| Formula | Case | Theory | Remark | Result |
|---|---|---|---|---|
| gaseous ZrO | name: zirconium monoxide | CCSD(T)//ωB97X-D3(BJ) | a ground state's spin is unsure | adiabatic electron affinity E_ea 1.20 eV |
| gaseous Ru(CO)3(NCMe) | name: (acetonitrile)tricarbonylruthenium | r2SCAN-D4//ωB97X-D3(BJ) | not checked against measurements; the ion may have a lower form | adiabatic EA with rearrangement of the anion 1.30 eV |
| gaseous CuBr | name: copper monobromide | r2SCAN-D4//ωB97X-D3(BJ) | - | adiabatic electron affinity E_ea 1.58 eV |
| gaseous W(OMe) | name: methoxotungsten | r2SCAN-D4//ωB97X-D3(BJ) | not checked against measurements; a ground state's spin is unsure; this method's vertical and adiabatic electronic energies are in an impossible order, so at least one is poor | adiabatic electron affinity E_ea 0.89 eV |
| gaseous AsH(NEt2)2 | name: bis(diethylamino)arsine | B2GP-PLYP-D3(BJ)//ωB97X-D3(BJ) | not checked against measurements; the ion is at best metastable | adiabatic electron affinity E_ea -0.55 eV; anion vertical detachment energy 0.72 eV |
| gaseous VCp(OH) | name: (cyclopentadienyl)(hydroxo)vanadium | CCSD(T)//ωB97X-D3(BJ) | not checked against measurements; the ion is at best metastable | adiabatic electron affinity E_ea -0.25 eV; anion vertical detachment energy 0.37 eV |
| gaseous BH(tBu)2 | name: bis(tert-butyl)borane | ωB97M-V//ωB97X-D3(BJ) | not checked against measurements; more diffuse functions might bind the anion more; the ion is at best metastable | adiabatic electron affinity E_ea -0.34 eV; anion vertical detachment energy 0.03 eV |
| gaseous Hf(O)H | name: hydridooxohafnium | PBE0-D3(BJ)//ωB97X-D3(BJ) | - | adiabatic electron affinity E_ea 1.33 eV |